Simulation summary

When H2O adsorbed on a full inhibitor layer of N,N-dimethylaniline (bound by PhNMe2 → C8H10N* + ½ H2; 2.0 per nm²) on bare W(110) (1.48 nm² cell) is calculated with transition-state theory on optB88-vdW//r²SCAN+rVV10 (remark: r2SCAN+rVV10 missed its lab check on layers' densities and losses), the Arrhenius Ea for molecular desorption at 250 °C is 0.19 eV, the log10 of the rate coefficient for molecular desorption in s⁻¹ at 150 °C is 11.5, the log10 of the rate coefficient for molecular desorption in s⁻¹ at 250 °C is 12.0, the log10 of the rate coefficient for molecular desorption in s⁻¹ at 350 °C is 12.2 and the log10 of the rate coefficient for molecular desorption in s⁻¹ at 450 °C is 12.4.